First-principles data

crystal  symmetry  theory  result
BaPd2InSn  No. 129  r2SCAN meta-GGA  density 7.88 g/cc; E_compound − E_competing phases 4 meV atom⁻¹; cohesive energy 3.90 eV atom⁻¹; DOS at EF 0.63 per eV per atom
Y2MgSe4  Fd-3m  r2SCAN+rVV10  density 4.42 g/cc; E_compound − E_competing phases 7 meV atom⁻¹; cohesive energy 5.02 eV atom⁻¹
PbSn(BF4)F3  No. 1  r2SCAN meta-GGA  density 4.94 g/cc; E_compound − E_competing phases -11 meV atom⁻¹; cohesive energy 4.61 eV atom⁻¹
Ac3Cu2Ge4  No. 12  r2SCAN meta-GGA  density 8.31 g/cc; E_compound − E_competing phases -23 meV atom⁻¹; cohesive energy 4.51 eV atom⁻¹; DOS at EF 0.42 per eV per atom
Ba2Bi4GeS10  No. 135  r2SCAN+rVV10  density 5.69 g/cc; E_compound − E_competing phases 19 meV atom⁻¹; cohesive energy 3.87 eV atom⁻¹
La2NCl  No. 166  r2SCAN meta-GGA  density 6.17 g/cc; E_compound − E_competing phases -36 meV atom⁻¹; cohesive energy 5.34 eV atom⁻¹; DOS at EF 0.26 per eV per atom
NaGa2  Imma  r2SCAN meta-GGA  density 4.43 g/cc; cohesive energy 2.45 eV atom⁻¹; DOS at EF 0.39 per eV per atom
MgTl2Bi  No. 123  r2SCAN meta-GGA  density 9.29 g/cc; E_compound − E_competing phases 131 meV atom⁻¹; cohesive energy 2.07 eV atom⁻¹; DOS at EF 0.33 per eV per atom
TlInSn2S4  P2/m  r2SCAN+rVV10  density 6.04 g/cc; cohesive energy 3.48 eV atom⁻¹; DOS at EF 0.406 per eV per atom
BaCl3  P21/m  r2SCAN meta-GGA  density 3.17 g/cc; E_compound − E_competing phases 239 meV atom⁻¹; cohesive energy 3.48 eV atom⁻¹; DOS at EF 0.12 per eV per atom
Zr3Sn  No. 194  r2SCAN meta-GGA  density 7.30 g/cc; cohesive energy 5.47 eV atom⁻¹; DOS at EF 0.803 per eV per atom
elpasolite Cs2KInF6  -  r2SCAN meta-GGA  density 4.47 g/cc; E_compound − E_competing phases -39 meV atom⁻¹; cohesive energy 4.00 eV atom⁻¹